First-principles data

LAK gives a neutral C interstitial in Zn2La [Fd-3m] (24-atom cell) a near-Fermi-level density of states (DOS, window half-width ≈ 0.4 eV) of 0.529 states/eV per atom. DFT (LDA) gives N substituting for S (site 4 of 4) in NbMo3S8 [Imm2] (6.25% N) (remark: doubtful: the average over energy may be far from the value at the Fermi level itself, and can even change the other way) a near-Fermi-level density of states (DOS, window half-width ≈ 0.4 eV) of 0.249 states/eV per atom.